- [Ge(OH)$_6$]²⁻(aq) + C$_9$H$_7$NO(aq) ⇌ [Ge(C$_9$H$_6$NO)(OH)$_5$]²⁻(aq) + H$_2$O, ligand, in any protonation state: 8-hydroxyquinolinate: PBE0-D3(BJ)/SMD//B3LYP-D4 with no outer waters (remark: not checked against measurements, and ωB97M-V/SMD's mean absolute error on binding constants is 9.3 log units) log_10 K (25 °C) 0.0
- the aqueous equilibrium [Ge(OH)6]²⁻ + C2H5NO2 ⇌ [Ge(C2H3NO2)(OH)4]²⁻ + 2 H2O, ligand, in any protonation state: acetohydroxamate: ωB97M-V/C-PCM//B3LYP-D4 with no outer waters (remark: not checked against measurements, and ωB97M-V/SMD's mean absolute error on binding constants is 9.3 log units) log_10 K (25 °C) 10.6
- the aqueous equilibrium [Zr(OH)2(H2O)6]²⁺ + C3H4O4 ⇌ [Zr(C3H3O4)(OH)(H2O)4]²⁺ + 3 H2O, ligand, in any protonation state: malonate: PBE0-D3(BJ)/SMD//B3LYP-D4 with 12 explicit outer waters (remark: not checked against measurements, and ωB97M-V/SMD's mean absolute error on binding constants is 2.5 log units) log_10 K (25 °C) 7.1
- Ti(OH)$_4$(H$_2$O)$_2$ + C$_6$H$_{15}$NO$_3$ = Ti(C$_6$H$_{13}$NO$_3$)(OH)$_2$ + 4 H$_2$O (aqueous), ligand, in any protonation state: triethanolamine: PBE0-D3(BJ)/SMD//B3LYP-D4 with 12 explicit outer waters (remark: not checked against measurements, and ωB97M-V/SMD's mean absolute error on binding constants is 2.5 log units) log_10 K (25 °C) 13.7
- formation of [CrO$_2$(C$_3$H$_3$O$_4$)(OH)(H$_2$O)] from [CrO$_2$(OH)$_2$] and C$_3$H$_4$O$_4$ in aqueous solution, ligand, in any protonation state: malonate: r2SCAN-D4/SMD//B3LYP-D4 with 12 explicit outer waters (remark: not checked against measurements, and ωB97M-V/SMD's mean absolute error on binding constants is 2.5 log units; a species often fell apart among outer waters; a species may have a lower form) log_10 K (25 °C) -6.1
- Zr(OH)$_4$(H$_2$O)$_2$ + C$_4$H$_7$NO$_4$ = Zr(C$_4$H$_5$NO$_4$)(OH)$_2$(H$_2$O)$_2$ + 2 H$_2$O (aqueous), ligand, in any protonation state: iminodiacetate: r2SCAN-D4/SMD//B3LYP-D4 with 12 explicit outer waters (remark: not checked against measurements, and ωB97M-V/SMD's mean absolute error on binding constants is 2.5 log units) log_10 K (25 °C) 9.1